Simulation summary

According to OFR2, Ge3Pb4C5 in P3m1, #156 (remark: doubtful: it includes the strain energy of another functional's geometry) has an energy of formation of 0.90 eV per atom.